{"formula": "tetragonal CrPd6Au", "sg": "P4/mmm, no. 123", "xc": "DFT-r2SCAN", "Cr 3d orbital occupancy per atom": 4.8, "centre of gravity of the occupied Cr 3d states with respect to the Fermi energy [eV]": -1.85, "Pd 4d orbital occupancy per atom": 9.3, "centre of gravity of the occupied Pd 4d states with respect to the Fermi energy [eV]": -2.55, "Au 5d orbital occupancy per atom": 9.7, "centre of gravity of the occupied Au 5d states with respect to the Fermi energy [eV]": -4.03}
{"formula": "orthorhombic Ba4RhIr2O10", "sg": "Cmc21, no. 36", "xc": "DFT-r2SCAN", "O 2p orbital occupancy per atom": 5.0, "centre of gravity of the occupied O 2p states with respect to the top of the valence band [eV]": -3.60}